DFT results

Crystal, Space group, Method, Electronic dielectric constant, measured
lanthanum sesquisulfide (La2S3), "Pnma, #62", DFT-r2SCAN, 6.89, "La2S3 (γ, Th3P4-defect structure, I-43d): electronic permittivity 7"